First-principles data

## MgTiPt (P-3m1)
r2SCAN meta-GGA results
σ_abs/V for a small spherical nanoparticle in water at λ = 400–700 nm: 20 μm²/μm³
σ_abs/V for a small spherical nanoparticle in water at λ = 700–1350 nm: 5.1 μm²/μm³

## KIn4I5 (I4/m)
r²SCAN + spin-orbit coupling results
r2SCAN band gap with spin-orbit coupling: 1.73 eV

## TiNbIn2 (P4/mmm)
r2SCAN meta-GGA results
n(In 5p) per atom summed over filled states: 2.3
normalized first moment of the occupied In 5p projected density of states about EF: -3.41 eV

## ilmenite-type NiMnO3 (R-3)
r²SCAN+U results
Nv at 300 K: 4.8e+20 cm⁻³
splitting between the top valence band and the next same-spin band: 0.00 eV
splitting between the highest spin-up and highest spin-down valence states: 0.08 eV

## KIr4O8 (I4/m)
r2SCAN meta-GGA results
Ir-5d N(EF) per eV per Ir atom: 0.61
O-2p N(EF) per eV per O atom: 0.18

## LaMnCoP2 (I-4m2)
r2SCAN meta-GGA results
P-site Vzz: -2.55 ×10²¹ V/m²
EFG asymmetry (P): 0.22

## Ac2FeInO6 (C2/m)
r²SCAN+U results
electron effective mass at 18° from the normal to the ab plane: 12 m0
electron effective mass along b: 24 m0
electron effective mass at 18° from the a axis: 47 m0

## PtAl6Si2 (P-62m)
r2SCAN meta-GGA results
CIELAB lightness L*: 86
a* (CIELAB colour): -2
CIE b*: -2
C*ab: 3

## CsSmGeS4 (P2_12_12_1)
r²SCAN+rVV10 results
n(S 3p) per atom summed over filled states: 4.7
VBM-referenced center of mass of the occupied S 3p partial DOS: -1.68 eV

## Mo2CoNi (Pmmm)
r2SCAN meta-GGA results
Mo-4d N(EF) per eV per Mo atom: 0.63
Co-3d N(EF) per eV per Co atom: 0.49
Ni-3d N(EF) per eV per Ni atom: 0.81

## Mn2AsTe (P-6m2)
r2SCAN meta-GGA results
distance between the nearest manganese and arsenic atoms: 2.66 angstrom
distance between the nearest manganese and tellurium atoms: 2.85 angstrom

## CuZn13 (C2/m)
r2SCAN meta-GGA results
n(Cu 3d) per atom summed over filled states: 9.8
normalized first moment of the occupied Cu 3d projected density of states about EF: -4.18 eV
n(Zn 3d) per atom summed over filled states: 10
normalized first moment of the occupied Zn 3d projected density of states about EF: -8.17 eV

## HfAuGe2 (P4/nmm)
r2SCAN meta-GGA results
mass density: 12.1 g cm⁻³

## Nb2O2(SO4)3 (Pna2_1)
r2SCAN meta-GGA results
electron effective mass mn* (density of states): 15 m0
effective density of states for electrons at T = 300 K: 1.4e+21 cm⁻³
energy separation to the next conduction band: 0.00 eV
hole effective mass mp*: 32 m0
density of states effective mass of holes: 17 m0
Nv at 300 K: 1.8e+21 cm⁻³

## Mg3CrBr8 (C2/m)
HSE06 hybrid DFT results
calculated bandgap: 2.59 eV

## La2Pt6ZnB (R-3m)
r2SCAN meta-GGA results
reflectance dip wavelength: 660 nm
R_min at the reflectivity dip: 52 %

## CsAg2Br3 (Cmcm)
r²SCAN+rVV10 results
distance between the nearest silver and bromine atoms: 2.65 angstrom
distance between the nearest cesium and bromine atoms: 3.66 angstrom

## CeMg2Ni9 (R-3m)
r2SCAN meta-GGA results
remark: metallic, and in good metals electrons carry most of the heat
Pugh ratio (K/G): 2.14
longitudinal wave velocity: 5.64 km s⁻¹
speed of sound (transverse waves): 3.02 km s⁻¹
Debye-averaged speed of sound: 3.38 km s⁻¹
θ_Debye: 427 K
κ_min: 1.2 W/(m K)

## SrMgZn2Al2 (P-3m1)
r2SCAN meta-GGA results
σ_abs/V for a small spherical nanoparticle in water at λ = 400–700 nm: 11 μm²/μm³
σ_abs/V for a small spherical nanoparticle in water at λ = 700–1350 nm: 5.3 μm²/μm³

## C10H10CdCl2N2 (P2_1/c)
r²SCAN+rVV10 results
energy above hull (E_hull): 186 meV per atom
atomization energy per atom: 4.75 eV atom⁻¹
mass density: 2.02 g cm⁻³

## Sr2UPuO6 (P21/c)
r²SCAN+U results
electron effective mass mn* (density of states): 1.9 m0
effective density of states for electrons at T = 300 K: 6.6e+19 cm⁻³
splitting between the lowest CB and the next like-spin CB: 0.04 eV
ΔE from CBM to opposite-spin CBM: 0.57 eV
hole effective mass mp*: 26 m0
density of states effective mass of holes: 8.0 m0

## Sc3SnSe2 (Immm)
r2SCAN meta-GGA results
n(Se 4p) per atom summed over filled states: 4.8
normalized first moment of the occupied Se 4p projected density of states about EF: -4.91 eV

## CaZnOSe (Pca2_1)
HSE06 hybrid DFT results
calculated bandgap: 3.05 eV

## Ni6GaAl5 (Cmmm)
r2SCAN meta-GGA results
σ_abs/V for a small spherical nanoparticle in water at λ = 400–700 nm: 19 μm²/μm³
σ_abs/V for a small spherical nanoparticle in water at λ = 700–1350 nm: 10 μm²/μm³